Simulation summary

* CuF<sub>6</sub>Rb (space group R-3): MS1 (remark: doubtful) average electron effective mass 5.10 m_0
* Ge<sub>6</sub>Se<sub>5</sub>Te (space group C2/m), +1.5% uniaxial strain along [100]: GGA-PBEsol strain energy per atom 1.158 meV atom⁻¹, uniaxial stress (+ tensile, − compressive) 1.136 GPa